Crystal	Space group	System	Theory	Remark	Result
Rb2ThF6	P-62m, #189	La on the Th site (LaTh), in the growth that favours it most	r2SCAN with HSE06 band edges	-	formation energy with Fermi level in mid gap -1.54 eV
Sr3GeO	Pnma, #62	Li on the Sr site (LiSr), site 8d at 0.22 0.03 0.72, in the growth that favours it most	r2SCAN+rVV10 with HSE06 band edges	-	formation energy with Fermi level at valence band top (charge 0) 0.84 eV; formation energy with Fermi level at valence band top (charge -1) 0.84 eV
CdZn3S4	P-43m	Cd vacancy	r2SCAN with HSE06 band edges	further charges may be stable	transition level above valence band (+3/+2) 0.02 eV; transition level below conduction band (+3/+2) 2.92 eV; transition level above valence band (+2/0) 0.60 eV; transition level below conduction band (+2/0) 2.34 eV; transition level above valence band (-1/-2) 1.29 eV; transition level below conduction band (-1/-2) 1.65 eV
AgCuGeSe3	Cc, #9	Sb on the Ge site (SbGe), in the growth that favours it most	r2SCAN with HSE06 band edges	-	formation energy with Fermi level at valence band top (charge -1) 1.45 eV
ordered Mg0.25Cd0.75O	P-43m, #215	O self-interstitial (O_i), in the growth that favours it most	r2SCAN with HSE06 band edges	-	formation energy with Fermi level at valence band top (charge +2) 2.29 eV; formation energy with Fermi level at valence band top (charge +1) 1.64 eV; formation energy with Fermi level at valence band top (charge 0) 2.56 eV; formation energy with Fermi level at valence band top (charge -1) 4.81 eV
Pd8Al21	I41/a	(110) surface, ending in Al (out of 3 Al) over Al and Pd	r²SCAN	-	work function 4.51 eV
HgGa4Sb4Te	R3m, #160	antisite Te on the Sb sublattice (TeSb), site 3a at 0 0 0.05	HSE06	-	transition level above valence band (+1/0) 0.57 eV; transition level below conduction band (+1/0) 0.00 eV
YSc3O	P21/c	(001) surface, ending in Sc2O over YSc	r²SCAN	-	work function 2.89 eV